| compound | space group | functional | remark | K0 [GPa] |
|---|---|---|---|---|
| Ba5V4O15 | P-3m1 | PBEsol | - | 112 |
| ZnRu₃ | No. 47 | SevenNet-0 (machine-learned potential) | - | 249 |
| LaSc3Se4O4 | C2 | MACE-MPA-0 (machine-learned potential) | - | 97 |
| Ga₄SiGe₃P₄ | No. 8 | PBEsol | - | 80 |
| Co₈SiGe | No. 83 | PBEsol | - | 228 |
| Al₂Zn₄Ag | No. 12 | PBEsol | - | 82 |
| Sn₂LiNa₃O₆ | No. 1 | PBEsol | - | 61 |
| Ga2Al2P3Sb | R3m | PET-OMat-S (machine-learned potential) | - | 65 |
| Ba3VSe5 | I4/mcm | PBEsol | - | 38 |
| ScSrAs | No. 129 | MACE-MPA-0 (machine-learned potential) | - | 24 |
| In₃Pd₂Cu | No. 164 | SevenNet-0 (machine-learned potential) | - | 109 |
| BaCaAs2 | P-6m2 | PBEsol | - | 43 |
| NiCuScY | No. 216 | SevenNet-l3i5 (machine-learned potential) | - | 95 |
| InRbCs₂I₄ | No. 10 | PBEsol | - | 12 |
| Hg₂Cd₃Te₅ | No. 160 | PBEsol | - | 42 |
| AlIrMo₃Ti₃ | No. 146 | PET-MAD-S 1.6 (machine-learned potential) | - | 179 |
| TlHSe | No. 6 | r²SCAN+rVV10 | - | 21 |
| AgNb₈ | No. 139 | PBEsol | - | 179 |
| Ga₂CdSc₃ | No. 123 | PBEsol | - | 82 |
| Cu₂Ba₄Sb₃P | No. 8 | PET-MAD-S 1.6 (machine-learned potential) | - | 35 |
| La₂YLuPSbBi₂ | No. 6 | PBEsol | - | 63 |
| HfSnSi₂O₇ | No. 5 | MACE-MPA-0 (machine-learned potential) | - | 125 |
| MnBaAs | No. 129 | r2SCAN | doubtful: it relaxed to a cell whose proportions differ from the given one's by over 8% | 26 |
| Li₂TeBr₆ | No. 148 | rVV10 | - | 18 |
| Rh4Sn7Pb | P-43m | MACE-MPA-0 (machine-learned potential) | - | 80 |
| Zn₄Ni₃Rh | No. 123 | PET-OMat-S (machine-learned potential) | - | 154 |
| MgZn2Se3 | P3m1 | PBEsol | - | 58 |
| V₂CSb | No. 194 | PET-OMat-S (machine-learned potential) | - | 147 |
| ZnCaLi₂Rb₂Se₄ | No. 21 | PBEsol | - | 21 |
| Na2LiNb3O6 | Cm | PBEsol | - | 147 |
| CaPtZn2 | P4/mmm | optPBE-vdW | - | 66 |
| IrLa₂Ba | No. 160 | r2SCAN | - | 22 |